First-principles data

Formula  Symmetry  Case  Method  Remark  Result  experiment
Hf2Zr3C5  C2/m  -  PBEsol  -  density of states within about 0.4 eV of the Fermi energy 0.153 states/eV per atom  -
LiTaO3  Cmcm  -  PBEsol  -  calculated lowest direct bandgap 3.719 eV  LiTaO3 (R3c): smallest direct gap = 4.9 eV (298 K)
NaAlH₄  #88  neutral antisite Al on the Na sublattice (Al_Na), 60 atoms per supercell, pure elements as reference  PBEsol  -  energy of formation 2.68 eV  -
Zn₂GeSiN₄  #121  neutral vacant Si site (Va_Si), 40 atoms per supercell, pure elements as reference  PBEsol  -  energy of formation 10.67 eV  -
AgInSe₂  #166  Ni at the Ag position (Ni_Ag), 1 of 7 replaced  SCAN+rVV10  doubtful: the moment doesn't fit the electron count, so bands are partly filled on this k-mesh  total magnetic moment per cell 2.037 μB; highest spin magnetic moment among all atomic sites 1.436 μB  -
MgPb₃SnS₅  #160  (112̄0)-oriented surface, t_film = 6.1 Å  SCAN  -  conduction band minimum below the vacuum level 3.95 eV  -
BaAuZnIn  R3m  neutral Zn-on-Au antisite, 32-atom cell  r2SCAN  -  density of states within about 0.4 eV of the Fermi energy 0.621 states/eV per atom  -
Au₇AgGa₂Sb₂  #139  neutral vacant Au site (Va_Au) (12-fold site), supercell of 24 atoms  HSE12s  -  density of states within about 0.4 eV of the Fermi energy 0.376 states/eV per atom  -
CaZn4Ge3  P4/mmm  -  HSEsol  -  density of states within about 0.4 eV of the Fermi energy 0.143 states/eV per atom  -
Mg₂Ga₉Al  #123  -  vdW-DF2  -  density of states within about 0.4 eV of the Fermi energy 0.381 states/eV per atom  -
Zr₂Pt₂GaSb  #122  (110)-oriented surface, t_film = 4.4 Å  r2SCAN  -  mean nearest-neighbour (NN) spacing 2.595 Å; vertical distance between the film's topmost and bottommost nuclei 2.737 Å; min. internuclear distance 2.520 Å  -
Fe₂CoPt  #119  -  PBEsol  -  unit-cell parameter a 3.617 Å; c lattice constant 7.446 Å; density 12.47 g/cm³; mean nearest-neighbour (NN) spacing 2.558 Å; min. internuclear distance 2.558 Å  -
RbLi₂BiCl₆  #148  -  r2SCAN-L  doubtful: it includes the strain energy of another functional's geometry  ΔEf -1.70 eV/atom  -
HgP₂  #96  Pb at the P position (Pb_P) (next to 2 P), 1 of 32 replaced  PBEsol  -  ΔE_sub 1.40 eV  -
Sc₃IrRh₂Sn₃  #189  (101̄0)-oriented surface, t_film = 6.4 Å  HSE06  -  density of states within about 0.2 eV of the Fermi energy 0.557 states/eV per atom  -
Sb₂Se₂Te  #160  Be at the Sb position (Be_Sb) (next to 3 Se and 3 Te), 7.14% Be doping  rev-vdW-DF2  -  calculated electronic gap between occupied and empty levels 0.000 eV  -
delafossite AgAlO2  R-3m  (10-10) surface, 4.2 Å film  PBEsol  -  specific surface energy 2.34 J m⁻²  -
In₂GaBSb₄  #25  neutral antisite Ga on the In sublattice (Ga_In), supercell of 32 atoms  r2SCAN  -  mean outward displacement of first-shell atoms from the defect site -0.125 Å; maximum host-atom displacement 0.145 Å  -
MoP₂  #36  Se at the Mo position (Se_Mo), 1 of 12 replaced  PBEsol  -  ΔE_sub 4.40 eV  -
FePt₂Ni  -  (100) thin film, thickness t ≈ 9 Å  HSE06  -  density of states within about 0.2 eV of the Fermi energy 0.300 states/eV per atom; spin polarization near the Fermi level -18.06 %; highest spin magnetic moment among all atomic sites 3.661 μB  -
Mn₅ZnGa₂  #139  (100)-oriented surface, t_film = 9.4 Å  HSE12  doubtful  work function 4.34 eV  -
arsenopyrite-type IrN₂  -  (010)-oriented surface, t_film = 4.9 Å  r2SCAN  -  mean nearest-neighbour (NN) spacing 1.475 Å; vertical distance between the film's topmost and bottommost nuclei 3.776 Å; min. internuclear distance 1.238 Å  -
VPt3S8  P-3m1  -  PBEsol+DMFT  -  highest long-lived on-site d-electron moment in the paramagnetic (PM) phase 1.088 μB; maximum equal-time d-shell moment 1.994 μB  -
W₆IrAl  #200  Hg at the Al position (Hg_Al), 1 of 4 replaced  LDA  doubtful: it includes the strain energy of another functional's geometry  ΔE_sub 2.48 eV  -